Simulation summary

According to DFT-PBEsol, Sc5Ti3N8 [R-3m] has a ρ of 4.83 g/cm^3, a ΔE vs. competing phases of 3 meV atom⁻¹ and a total density of states (TDOS) at EF of 0.26 per eV per atom.
At the DFT-r2SCAN level, SnCuFe [P4/nmm, no. 129] shows a ρ of 8.46 g/cm^3, a ΔE vs. competing phases of 100 meV atom⁻¹, a cohesive energy per atom of 3.84 eV per atom and a total density of states (TDOS) at EF of 0.47 per eV per atom.
At the DFT-r2SCAN level, Zr40In10N20S [Cm] (no spin) shows a ρ of 7.20 g/cm^3, a cohesive energy per atom of 6.13 eV per atom and a total density of states (TDOS) at EF of 0.37 per eV per atom.
At the DFT-r2SCAN level, Sc4ZrNi2Bi [I4/mcm] shows a ρ of 6.04 g/cm^3, a ΔE vs. competing phases of 50 meV atom⁻¹, a cohesive energy per atom of 4.62 eV per atom and a total density of states (TDOS) at EF of 0.77 per eV per atom.
At the DFT-r2SCAN level, AlTa3 [Cmcm, no. 63] shows a ρ of 13.67 g/cm^3, a ΔE vs. competing phases of 37 meV atom⁻¹, a cohesive energy per atom of 7.01 eV per atom and a total density of states (TDOS) at EF of 0.40 per eV per atom.
At the DFT-r2SCAN level, Zn3Ag2Ca [Cmmm, no. 65] shows a ρ of 6.75 g/cm^3, a cohesive energy per atom of 2.27 eV per atom and a total density of states (TDOS) at EF of 0.437 per eV per atom.
At the DFT-r2SCAN level, Zr4Pd2O [Fd-3m] shows a ρ of 8.07 g/cm^3, a ΔE vs. competing phases of 3 meV atom⁻¹, a cohesive energy per atom of 6.07 eV per atom and a total density of states (TDOS) at EF of 0.87 per eV per atom.
According to r2SCAN+U, Mo2FeKO8 [C2/c, no. 15] has a ρ of 3.47 g/cm^3 and a ΔE vs. competing phases of -9 meV atom⁻¹. When Mo2FeKO8 (P-3c1) is measured, the density is 3.36 g/cm³ (directly measured density).
At the r2SCAN+rVV10 level, Cu16Ag8Sb8Te32Cl [Cm, no. 8] (no spin) shows a ρ of 6.16 g/cm^3, a cohesive energy per atom of 3.04 eV per atom and a total density of states (TDOS) at EF of 0.204 per eV per atom.
According to r2SCAN+rVV10, YPd3S4 [Pm-3n] has a ρ of 6.07 g/cm^3, a ΔE vs. competing phases of 3 meV atom⁻¹, a cohesive energy per atom of 4.80 eV per atom and a total density of states (TDOS) at EF of 0.43 per eV per atom.
At the DFT-PBEsol level, Cr3Ta3N [Fd-3m, no. 227] shows a ρ of 13.01 g/cm^3, a ΔE vs. competing phases of -10 meV atom⁻¹ and a total density of states (TDOS) at EF of 1.06 per eV per atom.
At the r2SCAN+rVV10 level, spinel Rh2CuS4 shows a ρ of 5.67 g/cm^3, a ΔE vs. competing phases of -36 meV atom⁻¹, a cohesive energy per atom of 4.59 eV per atom and a total density of states (TDOS) at EF of 0.74 per eV per atom. In experiments on it, the density is 5.48 g/cm³ (cuprorhodisite).
At the r2SCAN+rVV10 level, Ba5La3Ga4O16 [P1] shows a ρ of 6.23 g/cm^3, a ΔE vs. competing phases of 39 meV atom⁻¹, a cohesive energy per atom of 5.81 eV per atom and a total density of states (TDOS) at EF of 0.43 per eV per atom.
According to r2SCAN+rVV10, CaSbS2Br [Pnma] has a ρ of 3.84 g/cm^3, a ΔE vs. competing phases of 8 meV atom⁻¹ and a cohesive energy per atom of 3.87 eV per atom.
At the DFT-r2SCAN level, Hf3Sc2N4 [P-3m1, no. 164] shows a ρ of 9.67 g/cm^3, a cohesive energy per atom of 6.91 eV per atom and a total density of states (TDOS) at EF of 0.315 per eV per atom.
According to revTPSS, Pd4Ge [P-1, no. 2] has a ρ of 11.39 g/cm^3 and a total density of states (TDOS) at EF of 0.52 per eV per atom.
According to DFT-r2SCAN, Bi6Sr4O19 [I23, no. 197] has a ρ of 6.91 g/cm^3, a ΔE vs. competing phases of 66 meV atom⁻¹ and a cohesive energy per atom of 4.17 eV per atom.
At the DFT-r2SCAN level, PtSrSi3 [I4mm, no. 107] shows a ρ of 6.59 g/cm^3, a ΔE vs. competing phases of -22 meV atom⁻¹, a cohesive energy per atom of 4.99 eV per atom and a total density of states (TDOS) at EF of 0.29 per eV per atom.
At the DFT-r2SCAN level, Cu3IrLa2 [Pmmn, no. 59] shows a ρ of 8.73 g/cm^3, a ΔE vs. competing phases of 23 meV atom⁻¹, a cohesive energy per atom of 4.81 eV per atom and a total density of states (TDOS) at EF of 0.63 per eV per atom.
At the r2SCAN+rVV10 level, AgIn3P2Se2 [P-4m2] shows a ρ of 5.26 g/cm^3, a ΔE vs. competing phases of 12 meV atom⁻¹ and a cohesive energy per atom of 3.37 eV per atom.
According to DFT-r2SCAN, ordered Hf0.5Zr1.5N [P-3m1, no. 164] (no spin) has a ρ of 8.22 g/cm^3, a cohesive energy per atom of 6.85 eV per atom and a total density of states (TDOS) at EF of 0.886 per eV per atom.
At the DFT-r2SCAN level, Zn2Na2S3 [P21/c, no. 14] shows a ρ of 3.04 g/cm^3, a ΔE vs. competing phases of 51 meV atom⁻¹ and a cohesive energy per atom of 3.07 eV per atom.
According to DFT-HSE06, Sn16FeCu12Ca3O48 [Cm, no. 8] has a ρ of 6.68 g/cm^3 and a ΔE vs. competing phases of 43 meV atom⁻¹.
According to DFT-r2SCAN, Pr2CuGa3 [P6/mmm] has a ρ of 6.87 g/cm^3, a ΔE vs. competing phases of 19 meV atom⁻¹ and a total density of states (TDOS) at EF of 0.61 per eV per atom.
According to DFT-r2SCAN, Pd9Si2 [Pnma] has a ρ of 10.52 g/cm^3, a ΔE vs. competing phases of -9 meV atom⁻¹, a cohesive energy per atom of 4.65 eV per atom and a total density of states (TDOS) at EF of 0.42 per eV per atom. When it is measured, the density is 10.65 g/cm³ (orthorhombic, calculated from X-ray cell).
According to r2SCAN+U, Y3Fe5O12 [Ia-3d] has a ρ of 5.15 g/cm^3 and a ΔE vs. competing phases of -4 meV atom⁻¹. Experimentally, it has a density of 5.17 g/cm³ (cubic, single crystal, 298 K).
According to DFT-r2SCAN, Ti3Y5N8 [R-3m, no. 166] has a ρ of 5.84 g/cm^3, a ΔE vs. competing phases of 144 meV atom⁻¹, a cohesive energy per atom of 6.37 eV per atom and a total density of states (TDOS) at EF of 0.29 per eV per atom.
At the r2SCANh level, Zr6ON5 [C2/m, no. 12] shows a ρ of 7.30 g/cm^3 and a ΔE vs. competing phases of 71 meV atom⁻¹.
According to DFT-r2SCAN, NaBa3TaO6 [R-3c] has a ρ of 6.47 g/cm^3, a ΔE vs. competing phases of -69 meV atom⁻¹ and a cohesive energy per atom of 5.91 eV per atom.
According to DFT-r2SCAN, Zr2Sc6O [C2/m, no. 12] has a ρ of 4.05 g/cm^3, a ΔE vs. competing phases of 59 meV atom⁻¹, a cohesive energy per atom of 4.93 eV per atom and a total density of states (TDOS) at EF of 1.09 per eV per atom.
According to DFT-r2SCAN, SrLiBS3 [Pnma, no. 62] has a ρ of 2.75 g/cm^3, a ΔE vs. competing phases of -3 meV atom⁻¹ and a cohesive energy per atom of 4.51 eV per atom.
At the r2SCAN+rVV10 level, L21 SnCuRh2 shows a ρ of 11.16 g/cm^3, a ΔE vs. competing phases of -87 meV atom⁻¹, a cohesive energy per atom of 5.16 eV per atom and a total density of states (TDOS) at EF of 0.39 per eV per atom.